First-principles data

compound, system, theory, remark, "transition-state destabilisation relative to the clean surface, both energies referenced to the gas (positive = less stable) [eV]"
step Rh(acac)3* → Rh(acac)2* + acac* on the (211) face of rhodium precovered by 5.6 NH adsorbates per nm², "1.78 nm² cell, acac: acetylacetonate", rev-vdW-DF2, this method missed its lab check on clean surfaces' barriers; DFT didn't follow the whole path; it binds differently on the clean surface; the clean surface's value is doubtful, 1.80
the reaction WOCl4* → WCl4* + O* on Si-terminated tetragonal WSi2(112) precovered with 7.2 H per nm², 1.24 nm² cell, optB88-vdW//rev-vdW-DF2, "the same calculation in rev-vdW-DF2 missed its lab check on clean surfaces' barriers; the layer rearranges into a higher form than its reference, and a lower one may exist; the clean surface was searched harder than the layer; DFT didn't follow the whole path; it binds differently on the clean surface", 1.02
reaction Ru(CH3)Cp(CO)2* → RuCp(CO)2* + CH3* on Ru(0001) precovered with 1.9 (Cp) per nm², surface cell area 1.59 nm², optB88-vdW//rev-vdW-DF2, the same calculation in rev-vdW-DF2 missed its lab check on clean surfaces' barriers; the clean surface's value is doubtful, 0.15
reaction AlH(CH3)2* → AlH(CH3)* + CH3* on Al-terminated RuAl(100) precovered with 2.5 acac per nm², "1.61 nm² cell, acac: acetylacetonate", optB88-vdW//rev-vdW-DF2, "the same calculation in rev-vdW-DF2 missed its lab check on clean surfaces' barriers; the layer rearranges into a higher form than its reference, and a lower one may exist; the clean surface's cell may differ in width", 0.83
reaction Mo((CH3)3CN)2(N(CH3)2)2* → Mo((CH3)3CN)2(CH3NCH2)(N(CH3)2)* + H* on Si-terminated tetragonal MoSi2(112) precovered with 19.4 Mo per nm², surface cell area 1.65 nm², RPBE//rev-vdW-DF2, "the clean surface was searched harder than the layer; only an estimate, as no saddle converged", -3.45
reaction SiH2I2* → SiHI2* + H* on Si-terminated PtSi(011) (axes b < a < c) precovered with 3.8 CH3 per nm², surface cell area 1.58 nm², optB88-vdW//rev-vdW-DF2, the same calculation in rev-vdW-DF2 missed its lab check on clean surfaces' barriers; it binds differently on the clean surface, -0.25
the reaction Ir(MeCp)(chd)* + O* → Ir(cyclo[C(CH2)CHCHCHCH])(chd)* + OH* on Ir(211) precovered with 7.7 O per nm², "1.82 nm² cell, chd: 1,3-cyclohexadiene", RPBE//rev-vdW-DF2, "the barrier may be too low, as DFT didn't follow the whole path; it binds differently on the clean surface; the clean surface's cell may differ in width", 2.86
reaction Mo((CH3)3CN)2Cl2* + Zn* → Mo((CH3)3CN)2Cl* + ZnCl* on Mo(110) precovered with 14.3 Zn per nm², surface cell area 1.75 nm², r2SCAN+rVV10//rev-vdW-DF2, the same calculation in rev-vdW-DF2 missed its lab check on clean surfaces' barriers; the clean surface was searched harder than the layer, 4.01
Si₃H₈* → SiH₃SiH₂SiH₂* + H* on Si-terminated C54-TiSi₂(111) with preadsorbed C₆H₆ at 1.7 nm⁻², surface cell area 1.82 nm², RPBE//rev-vdW-DF2, the saddle is mainly another motion than the bond's breaking; the clean surface's cell may differ in width, -0.14
"Ni(CO)₄* → Ni(CO)₃* + CO* over NiAl(110) terminated by Al and Ni, CO precoverage 6.4 nm⁻²", surface cell area 0.94 nm², rev-vdW-DF2, this method missed its lab check on clean surfaces' barriers; the clean surface was searched harder than the layer; it binds differently on the clean surface; the clean surface's value is doubtful, 1.77
reaction SiCl4* → SiCl3* + Cl* on Ni-terminated δ-Ni2Si(100) (axes b < a < c) precovered with 5.7 Cl per nm², surface cell area 1.05 nm², r2SCAN+rVV10//rev-vdW-DF2, the same calculation in rev-vdW-DF2 missed its lab check on clean surfaces' barriers; DFT didn't follow the whole path; the clean surface's value is doubtful, 0.63
reaction Cu(dmap)2* → Cu(dmap)* + dmap* on Al-terminated θ-CuAl2(001) precovered with 21.9 Cu per nm², "1.83 nm² cell, dmap: 1-dimethylamino-2-propoxide", rev-vdW-DF2, this method missed its lab check on clean surfaces' barriers; the layer has a lower arrangement that the search missed; the saddle has no imaginary mode on a rigid slab; the layer rearranges into a lower form than its reference; the layer is metastable; the clean surface was searched harder than the layer; the clean surface's value is doubtful, 0.76
the reaction SiH3Cl* → SiH3* + Cl* on Si-terminated MnP-type RhSi(011) (axes b < a < c) precovered with 4.4 PF3 per nm², 1.58 nm² cell, rev-vdW-DF2, this method missed its lab check on clean surfaces' barriers; it binds differently on the clean surface; the clean surface's value is doubtful, 1.68
SiH₃Cl* → SiH₂Cl* + H* on Co/Si-terminated CoSi(100) with 1.9 EtCp/nm² preadsorbed, surface cell area 1.56 nm², rev-vdW-DF2, this method missed its lab check on clean surfaces' barriers; the clean surface's value is doubtful; the clean surface's cell may differ in width, 0.06
SiH₃N(CH₃)₂* → SiH₂N(CH₃)₂* + H* reaction on dmap-precovered (1.9 dmap/nm²) NiSi(111) with Ni/Si termination, "1.54 nm² cell, dmap: 1-dimethylamino-2-propoxide", rev-vdW-DF2, this method missed its lab check on clean surfaces' barriers; the layer has a lower arrangement that the search missed; it binds differently on the clean surface; the clean surface's cell may differ in width; the clean surface's value is doubtful, 0.24
NiCl₂(a) → NiCl(a) + Cl(a) on Si-terminated NiSi₂(111) predosed to a coverage of 6.1 I atoms/nm², surface cell area 1.15 nm², rev-vdW-DF2, this method missed its lab check on clean surfaces' barriers; further bonds break past the saddle, 0.27
SiH₂Cl₂(a) → SiH₂Cl(a) + Cl(a) on Si-terminated Mo₃Si(110) predosed to a coverage of 17.7 Mo atoms/nm², surface cell area 1.35 nm², rev-vdW-DF2, this method missed its lab check on clean surfaces' barriers; a reactant or product has no intact minimum; it binds differently on the clean surface; further bonds break past the saddle, 0.06
Si₂Cl₆(a) → SiCl₂SiCl₃(a) + Cl(a) on Si-terminated NbSi₂(101̄2) predosed to a coverage of 13.7 F atoms/nm², surface cell area 1.53 nm², RPBE//rev-vdW-DF2, the surface itself rearranges; may include a further rebuilding of the surface; it binds differently on the clean surface, 1.81
TaCl₅(a) → TaCl₄(a) + Cl(a) on Al-terminated Al₃Ta(110) predosed to a coverage of 4.3 I atoms/nm², surface cell area 1.4 nm², r2SCAN+rVV10//rev-vdW-DF2, the same calculation in rev-vdW-DF2 missed its lab check on clean surfaces' barriers; it binds differently on the clean surface, 2.00